## Sn2As2Te5 (P-3m1, No. 164), sulfur-for-tellurium substitution (next to 3 As), 1 in 20
LDA results
remark: doubtful: it includes the strain energy of another functional's geometry
substitution energy: 0.1 eV

## barium bismuth telluride (Ba8Bi5Te) (I-4, No. 82), manganese-for-bismuth substitution (site 2 of 2), 1 in 10
r2SCAN+rVV10 results
remark: doubtful: it includes the strain energy of another functional's geometry
substitution energy: 3.3 eV

## strontium scandium oxide (Sr3Sc4O9) (R3, No. 146), calcium-for-scandium substitution (site 2 of 4), 1 in 8
PBEsol results
substitution energy: 4.0 eV

## CuIn (P63/mmc), Ge substituting for In, 1 in 12
PBEsol results
remark: doubtful
substitution energy: 0.1 eV

## LaZr4Se8 (R-3m), S substituting for Se (3-fold site), 1 in 16
SevenNet-0 (machine-learned potential) results
substitution energy: -0.3 eV

## Ti-Mo-Ni compound Ti3Mo2Ni (P4/mmm, No. 123), chromium-for-molybdenum substitution, 1 in 8
r2SCAN results
substitution energy: 0.1 eV

## V (Im-3m), Zr substituting for V, 1 in 32
SevenNet-0 (machine-learned potential) results
substitution energy: 1.4 eV

## Ga8Te3Se4S (P1, No. 1), arsenic-for-tellurium substitution (site 1 of 3), 1 in 6
LDA results
remark: doubtful: it includes the strain energy of another functional's geometry
substitution energy: 0.7 eV